LiLa2CuO2S2 [No. 115], -0.8% isotropic strain within the (100) plane / r2SCAN meta-GGA (remark: without LO-TO splitting) / highest-frequency Γ mode without LO–TO splitting 489 1/cm
ReRh2 intermetallic [No. 71] / MACE-MPA-0 (machine-learned potential) (remark: without LO-TO splitting) / highest-frequency Γ mode without LO–TO splitting 192 1/cm
magnesium gold gallium selenide (Mg2AuGaSe4) [No. 121], at 2 GPa / GGA-PBEsol (remark: without LO-TO splitting) / highest-frequency Γ mode without LO–TO splitting 298 1/cm
FeCo4Mn intermetallic [No. 156] / GGA-PBEsol (remark: without LO-TO splitting) / highest-frequency Γ mode without LO–TO splitting 315 1/cm
Zn3Cu intermetallic [No. 139] / GGA-PBEsol (remark: without LO-TO splitting) / highest-frequency Γ mode without LO–TO splitting 213 1/cm
IrPtAl2 intermetallic [No. 123] / HSE06 hybrid DFT (remark: without LO-TO splitting) / highest-frequency Γ mode without LO–TO splitting 335 1/cm
NaLuPo2 [R-3m], +1.6% uniaxial strain along [11-20] / GGA-PBEsol (remark: without LO-TO splitting) / highest-frequency Γ mode without LO–TO splitting 146 1/cm
La2CdO2 [I4/mmm], on the lattice of La2ZnO2 / HSE06 hybrid DFT (remark: without LO-TO splitting) / highest-frequency Γ mode without LO–TO splitting 405 1/cm
strontium vanadium oxide (SrV2O6) [No. 12], +2.4% isotropic strain within the (010) plane / GGA-PBEsol (remark: without LO-TO splitting) / highest-frequency Γ mode without LO–TO splitting 921 1/cm
SrZrPd2 [P4/mmm], -1.5% biaxial strain in the (001) plane, other dimensions held / GGA-PBEsol (remark: without LO-TO splitting) / highest-frequency Γ mode without LO–TO splitting 186 1/cm
H2SO4 [No. 15] / r2SCAN+D3(BJ) (remark: without LO-TO splitting) / highest-frequency Γ mode without LO–TO splitting 3182 1/cm
LuScV2O8 [I-4m2] / CHGNet 0.3.0 (machine-learned potential) (remark: without LO-TO splitting) / highest-frequency Γ mode without LO–TO splitting 884 1/cm